Q: What does hybrid DFT (HSE06) give for SrCuNpSe4 (strontium copper neptunium selenide) [P21/m, no. 11]?
A: The calculated band gap is 0.00 eV.

Task: estimate the hybrid DFT (HSE06) result for matlockite-type strontium fluorobromide.
Answer: calculated band gap 6.47 eV

Task: estimate the hybrid DFT (HSE06) result for BiTiS3 (bismuth titanium sulfide) [Pnma, no. 62].
Answer: calculated band gap 0.85 eV

Task: estimate the r2SCAN+U+rVV10 result for K2AgMnBr6 (potassium silver manganese bromide) [C2/m, no. 12].
Answer: calculated band gap 0.00 eV

Task: estimate the DFT (r2SCAN) result for Pt2Cu2P (platinum copper phosphide) [Ccc2, no. 37].
Answer: calculated band gap 0.00 eV

Q: What does hybrid DFT (HSE06) give for Ba4SnTeBr2 [P2/m, no. 10]?
A: The calculated band gap is 0.00 eV.

Q: What does hybrid DFT (HSE06) give for C30H34P2S2 [P1, no. 1]?
A: The calculated band gap is 2.73 eV.

Q: What does hybrid DFT (HSE06) give for CoO2 [Pnma]?
A: The calculated band gap is 1.66 eV.